Simulation summary

## interstitial H near the GeO2/Ge(001) interface, distance to interface 1 = 2.4 Å, in a-GeO2, CN(O) = 1 at q = +1, CN(O) = 1 at q = -1
TASK results
remark: one site in one model; shallow levels aren't counted; the H stays a proton, with its electrons on the stack's own atoms
most stable charge state over the full Ge bandgap: -1 e

## near-interface Ge dangling bond backed by three Ge, Al2O3 on Ge(001), 0.5 Å into the germanium from its lower (001) interface with Al2O3 (interface 2)
DFT (r2SCAN) results
remark: one site in one model; shallow levels aren't counted
most stable charge state over the full Ge bandgap: -1 e

## Cl-decorated Ge dangling-bond defect (two Ge-Ge back bonds, one Ge-O back bond) close to the Ge(001)-HfO2 interface, 0.3 Å into the germanium from its lower (001) interface with HfO2 (interface 2)
hybrid DFT (HSE06) results
remark: one site in one model; shallow levels aren't counted; a lower structure may be missing
most stable charge state over the full Ge bandgap: 0.00 e